The S-Cu pair (S_O–Cu_i) in monoclinic HfO2 (space group P2_1/c) (charge +2, spin 1/2, on the O site with 3 Hf at a mean 2.08 Å, about C1 symmetry, nucleus: O with 1 Cu at 1.91 Å and 3 Hf at 2.16 to 2.20 Å, 1.91 Å from the atom with the most spin) was studied in r2SCAN on HSE06 geometries (remark: in a test radical the isotropic part was over 25% off the all-electron value), where its isotropic ¹⁷O hyperfine coupling a equals -51.1 MHz and its axial ¹⁷O hyperfine coupling b (A∥ = a + 2b) equals -20.9 MHz.
Within harmonic transition-state theory on optB88-vdW//rev-vdW-DF2, the reaction Ru(C2H5)Cp(CO)* → Ru(C2H5)(Cp)* + CO* on Ru(10-15) (remark: the same calculation in rev-vdW-DF2 missed its lab check on barriers; an adsorbate's ring lies on the surface, and has nearly left its metal) is found to have a log10 of the forward rate constant in s⁻¹ (200 °C) of 12.0, a log10 of the forward rate constant in s⁻¹ (300 °C) of 12.2, a log10 of the forward rate constant in s⁻¹ (400 °C) of 12.3 and a log10 of the backward rate constant in s⁻¹ (300 °C, per site at unit coverages) of 11.7.
Within r2SCAN on HSE06 geometries, the Al-Zr pair (AlSi–ZrSi) in low quartz (SiO2) (charge 0, spin 1/2, about C1 symmetry, nucleus: Al with 4 O at 1.69 to 1.80 Å, part of the defect, 1.8 Å from the atom with the most spin) (remark: HSE06, which gave the structure, may spread the hole too far; the isotropic part lacks core polarization) is found to have an isotropic ²⁷Al hyperfine coupling a of -27.5 MHz and an axial ²⁷Al hyperfine coupling b (A∥ = a + 2b) of 0.57 MHz.
Within r2SCAN ΔSCF, the Y-vacancy pair (YAl–VO) in corundum (Al2O3) (charge +2, atom: Y with 8 O at 2.08 to 3.03 Å, part of the defect) (remark: such values missed their lab check, which had only other elements) is found to have a core-level Y 3d binding-energy shift (relative to Y on Al's site at charge 0) of 2.14 eV, an initial-state part of the Y 3d shift (relative to Y on Al's site at charge 0) of 2.36 eV and a final-state (screening) part of the Y 3d shift (relative to Y on Al's site at charge 0) of -0.22 eV.
An O atom (bonded to 3 In and 1 Ga; 3.18 Å from the defect) at an O vacancy (charge 0; the missing O was bonded to 2 In and 1 Ga; nearest metals Ga at 1.6 Å, In at 2.0 Å, In at 2.3 Å, In at 3.6 Å and In at 3.7 Å) in amorphous In-Ga oxide (In:Ga = 1:1) was studied in LAK on r2SCAN geometries (remark: such values missed their lab check; a learned potential made the glass), where its quadrupole coupling C_Q of ¹⁷O equals 1.11 MHz.
Within r2SCAN with half a core hole, a random O atom in amorphous ternary oxide containing indium and zinc in a mole ratio of 2 to 1 (free of defects) (remark: such values missed their lab check; a learned potential made the glass) is found to have a centroid of the O K-edge absorption (over 528 to 548 eV, with 1 eV broadening, calibrated to ZnO's measured peak, mean over the 9 sites where it's bonded to 4 In) of 538.34 eV and a centroid of the O K-edge absorption (over 528 to 548 eV, with 1 eV broadening, calibrated to ZnO's measured peak, mean over the 4 sites where it's bonded to 1 In and 3 Zn) of 538.71 eV.
Within r2SCAN meta-GGA, the Mg-Y pair (MgHf–YHf) in HfZrO4 (space group Pc) (polar orthorhombic phase, Hf and Zr in alternate (001) planes, charge -1, atom: Mg with 7 O at 1.98 to 2.38 Å, part of the defect) is found to have a Bader charge of Mg (ground state) of 1.70 e.
the reaction Ni(EtCp)2* → Ni(cyclo[C(CHCH3)CHCHCHCH])(EtCp)* + H* on Al/Ni-terminated NiAl(110) precovered with 1.8 CH3CH(CH2)CH3 per nm² (supercell area of 1.64 nm²) was studied in harmonic transition-state theory on rev-vdW-DF2 (remark: this method missed its lab check on clean surfaces' barriers; any barrier to entering the layer is left out; may be too fast, as any rise to the separated fragments isn't counted), where its log10 of the reaction probability per collision from the gas (300 °C, if the layer doesn't block it) equals -2.1.
The reaction N-Ti(NH2)(NMe2)2* + NH3 → N-Ti(NH2)2(NMe2)* + HNMe2 (co-reactant's ligand exchange; following N-H* + Ti(NMe2)4 → N-Ti(NMe2)3* + HNMe2 and then N-Ti(NMe2)3* + NH3 → N-Ti(NH2)(NMe2)2* + HNMe2; the grafted Ti is bonded to one NH of the surface) on β-Si3N4(0001) slab with 6.0 NH2 and 6.0 NH surface sites per nm² (cell area 1.50 nm²) was studied in r2SCAN+rVV10 (remark: charges from the smooth valence density), where its Bader charge of the reacting Ti atom at the transition state equals 2.13 e and its Bader charge of the reacting H atom at the transition state equals 0.50 e.
An O atom (of a hydroxyl; neighbours Zn at 2.04 Å (which has 4 O), Zn at 2.22 Å (5 O), In at 2.52 Å (6 O); H at 0.970 Å; 0.97 Å from the defect) at interstitial H (charge +1; as a hydroxyl; nearest metals Zn at 2.4 Å, Ga at 2.6 Å, Zn at 2.6 Å, Zn at 2.7 Å and In at 2.8 Å) in a-InGaZnO (In:Ga:Zn = 5:1:6) was studied in r2SCAN with a full core hole (remark: such values missed their lab check; a learned potential made the glass), where its shift of the onset of the O K-edge absorption (relative to the same atom without the defect) equals 1.79 eV and its shift of the centroid of the O K-edge absorption (relative to the same atom without the defect) equals 0.70 eV.
Within ωB97M-V//ωB97X-D3(BJ), the gas-phase dissociative ionization e⁻ + NbF5(OMe2) → NbF4(OMe2)⁺ + F + 2 e⁻ (remark: not checked against measurements) is found to have a thermochemical threshold energy at 0 K of 12.41 eV.
Within r2SCAN meta-GGA, a Zn atom (bonded to 4 O; 3.89 Å from the defect) at an O vacancy holding two H (charge 0; as two H on metals; the missing O was bonded to 1 In, 1 Ga and 2 Zn; nearest metals In at 2.1 Å, Zn at 2.1 Å, Zn at 2.1 Å, Ga at 2.5 Å and Zn at 3.4 Å) in a-InGaZnO (In:Ga:Zn = 1:1:2) (remark: not checked against measurements; a learned potential made the glass; with the core hole its sign may differ) is found to have an initial-state Zn 1s binding-energy shift (relative to its element's mean in the defect-free film) of 0.00 eV and an initial-state Zn 1s binding-energy shift (relative to the same atom without the defect) of 0.08 eV.
Within r2SCAN+rVV10, the band of the Si-Si stretch of SiH bonded to two Cl and Si (mixed with the motion of the slab's own bonds; symmetric Si-Cl stretch of Cl bonded to Si; one mode per cell) at the reacting site after the step SiHCl3(g) → SiHCl2* + Cl* (at two neighbouring top atoms (bare Si and bare Si)) on Si(111) surface with all other sites capped by H (1.2 nm² surface cell) (remark: the product may have lower forms; less sure, as it couples to atoms that were held) is found to have a harmonic wavenumber of 430 cm-1 and a harmonic wavenumber with D in place of H of 425 cm-1.
Within r2SCAN molecular dynamics, the recoil ejection of MoBr from the surface of molybdenum (110) (clean starting surface, added bromine coverage 7.2 nm⁻²) (whole-group outward normal kick of MoBr (shared ligands counted), surface bonds 10 Mo-Mo + 1 Mo-Br + 2 Br-Mo, Mo depth 2.07 Å below the highest atom, 0.84 nm² cell at 0 K) (remark: this method missed its lab check on differences between elements' cohesive energies; it probably has to squeeze past another atom; the threshold for a recoil of one of its atoms alone could be quite different) is found to have a threshold recoil energy of 11.0 eV and a ratio of the threshold recoil energy to the frozen-atom removal energy of 1.35.
the reaction Al(C2H5)(dmap)* → Al(dmap)* + C2H5* on Al-terminated Ni2Al3(10-11) (dmap: 1-dimethylamino-2-propoxide) was studied in harmonic transition-state theory on rev-vdW-DF2 (remark: this method missed its lab check on barriers), where its log10 of the forward rate constant in s⁻¹ (200 °C) equals 4.7, its log10 of the forward rate constant in s⁻¹ (300 °C) equals 6.1, its log10 of the forward rate constant in s⁻¹ (400 °C) equals 7.1 and its log10 of the backward rate constant in s⁻¹ (300 °C, per site at unit coverages) equals 4.7.
Within rev-vdW-DF2, Rh(C5H7O2)3 adsorbed on Zn-modified Rh(111) (15.9 Zn adatoms per nm²) (1.57 nm² cell, acac: acetylacetonate) (remark: this method missed its lab check on clean surfaces; it binds differently on the clean surface) is found to have a change in adsorption energy from the clean surface (positive if weaker) of 1.94 eV.